Q: What does r²SCAN give for the 119Sn Mössbauer spectrum of MgRhSn4 [I4/mcm]?
A: The Sn isomer shift relative to CaSnO3 or SnO2 is 2.35 mm/s, the Sn Mössbauer ΔEQ is 0.52 mm/s, the principal EFG component Vzz at the Sn site is -5.88 ×10²¹ V/m² and the tin electric field gradient (EFG) asymmetry parameter is 0.62.

Task: estimate the r²SCAN result for Mn3Pd5 [P4/mmm].
Answer: formation enthalpy -0.46 eV per atom

Task: estimate the r²SCAN result for tetragonal Ti5FeCo4 [P4/mmm].
Answer: bulk modulus K 152 GPa

Q: What does r2SCAN + SOC give for monoclinic Li2Cu2TeO6 [C2/m]?
A: The m_orb(Cu) for M ∥ [−0.14 1 −0.13] is 0.025 μ_B and the m_orb(Cu) for M ∥ [1 0.06 0.91] is 0.025 μ_B.

Task: estimate the r²SCAN result for tetragonal Sc3RhAu2 [P4/mmm].
Answer: principal EFG component Vzz at the Rh site -1.29 ×10²¹ V/m² and rhodium electric field gradient (EFG) asymmetry parameter 0.00

Task: estimate the r²SCAN result for rhombohedral Zr3Co8Ga [R3m].
Answer: bulk modulus K 162 GPa

Task: estimate the r2SCAN+rVV10 result for monoclinic Ag5AuTe4 [C2/m].
Answer: reflectance trough wavelength 700 nm and reflectance at the dip 38 %

In the lab, FeNb2O6 (Pbcn) shows an ordered moment of 3.87 μB (for Fe, 4.2 K).
Q: What does HSE06 give for tetragonal FeNb2O6 [P4_2/mnm]?
A: The largest unsigned sphere-projected magnetic moment among iron sites is 3.50 μ_B.

Q: What does r²SCAN give for tetragonal Rh2ZrSn [I4/mmm]?
A: The bulk modulus K is 188 GPa.

Task: estimate the r²SCAN result for tetragonal Zr3Pt4Sb4 [I-42m].
Answer: energy separation between the two highest valence bands 0.05 eV

Task: estimate the r2SCAN+U result for attakolite (CaMnAl4SiO3(PO4)3(OH)5).
Answer: mean atomic volume 9.4 Å³/atom

Task: estimate the r²SCAN result for monoclinic Ni3ZnSi5 [C2/c].
Answer: volume-normalised absorption cross-section of a small spherical particle in water over 400–700 nm 12 μm²/μm³ and volume-normalised absorption cross-section of a small spherical particle in water over 700–1350 nm 10 μm²/μm³

Q: What does r²SCAN give for monoclinic Li5Mg2Ag5 [C2/m]?
A: The 4d orbital population per Ag atom (occupied states) is 9.9 and the occupied Ag 4d band center relative to the Fermi level is -5.00 eV.

Q: What does r²SCAN give for rhombohedral HgIn4SnS8 [R3m]?
A: The reflectivity at 450 nm is 30 %, the reflectivity at 550 nm is 26 %, the reflectivity at 633 nm is 24 % and the reflectivity at 650 nm is 23 %.

Q: What does r2SCAN+U give for trigonal Fr3Ce(PO4)2 [P-3m1]?
A: The site-resolved magnetic moment (Ce) is 0.95 μ_B.

Task: estimate the r²SCAN result for cubic NbCo2Zn [Fm-3m].
Answer: formation enthalpy -0.18 eV per atom